crystal & symmetry & system & method & remark & result \\
\hline
Sc2InN3 & Immm & - & PBE & - & Voigt–Reuss–Hill shear modulus 117.5 GPa; Young's modulus (Voigt–Reuss–Hill average) 289.3 GPa; ν$_H$ 0.231; polycrystalline longitudinal elastic wave velocity v$_l$ 7.726 km/s; transverse sound velocity v$_t$ of the polycrystalline aggregate 4.568 km/s \\
TiTaWN3 & Pm & - & MACE-MPA-0 (machine-learned potential) & - & incompressibility 336 GPa \\
In3GaSe3S & - & sheet, -0.75% biaxial strain in its plane & PBEsol & - & VBM depth below vacuum 6.08 eV \\
TiMoN & I4$_1$md, no. 109 & +2.4% uniaxial deformation along [100], cell otherwise fixed & PBEsol & - & DOS within ~0.2 eV of E$_F$ 0.837 states/eV per atom; strain energy 9.067 meV/atom; uniaxial stress σ (positive in tension) 9.992 GPa \\
Sc2ZnO4 & Fd-3m & - & MACE-MPA-0 (machine-learned potential) & - & formation energy -3.06 eV/atom \\
Ti$_2$W$_2$CoCu$_3$ & I4mm, no. 107 & - & MACE-MPA-0 (machine-learned potential) & - & lowest optical phonon frequency at Γ (imaginary shown as negative) 15.59 cm^-1 \\
Tl$_3$GeF$_7$ & P4/mbm, no. 127 & +1.6% (001) biaxial strain & r²SCAN & - & unit-cell parameter a 8.076 angstrom; c-axis lattice parameter 5.845 angstrom; crystallographic density D$_x$ 7.132 g/cm3; average nearest-neighbor distance 2.179 angstrom; d$_{min}$(Ge–first shell) 1.809 angstrom; largest Ge–ligand distance in the first coordination shell 1.814 angstrom \\
CrMn2BSi & I4/mcm & - & PBE & - & maximum spin magnetic moment on a single atom 1.400 μB \\
B2 PdMn & Pm-3m, no. 221 & - & RPBE & - & net spin moment 0.00 μB/atom \\
Sc$_2$YN$_3$ & Immm, no. 71 & - & PBE & - & crystallographic density D$_x$ 4.847 g/cm3; average nearest-neighbor distance 2.276 angstrom; unit-cell parameter a 3.280 angstrom; lattice parameter b 4.675 angstrom; c-axis lattice parameter 9.867 angstrom; avg. NN distance at the Y site (6 neighbors) 2.371 angstrom \\
Ca$_2$PBr & P-6m2, no. 187 & - & LDA & doubtful & electron effective mass 0.66 m_0 \\
MoOSe & P2$_1$3, no. 198 & - & HSE06 & - & calculated energy gap 0.00 eV \\
ordered Mg$_{0.375}$Cd$_{0.625}$Te & Pm, no. 6 & - & LDA & - & calculated energy gap 1.27 eV \\
S$_{2}$Te$_{2}$VW & P3m1 & - & PBE & - & net spin moment 0.13 μB/atom \\
β-Fe2PO5 & I41/amd & +1% uniaxial strain along [110], other dimensions held & PET-OMat-S (machine-learned potential) & - & strain energy 0.891 meV/atom; uniaxial stress σ (positive in tension) 2.466 GPa \\
Pd2NiPtGe4 & Pm & +3% biaxial strain in the (100) plane & PBEsol & - & unit-cell parameter a 5.438 angstrom; lattice parameter b 3.686 angstrom; c-axis lattice parameter 6.262 angstrom; crystallographic density D$_x$ 10.02 g/cm3; average nearest-neighbor distance 2.448 angstrom; d$_{min}$(Ni–first shell) 2.415 angstrom \\